Within HSE, a Si dangling bond (backed by three C) near the interface of SiO2 on the polar faces of 4H-SiC (model 3) (0.6 Å into the 4H-SiC from interface 1, the Si face, (0001), of 4H-SiC against SiO2, total charge 0, reaction: Si• + HF → Si-F + H) (remark: one path at one site in one model; the released atom ends up bonded, not free; not checked against measurements) is found to have an initial-state energy on the reaction path, measured from the bare neutral dangling bond and isolated HF of -0.11 eV, an energy of the transition state with respect to the neutral dangling bond plus free HF of 1.08 eV and a ΔEFS vs. DB⁰ + HF(g) of -2.68 eV.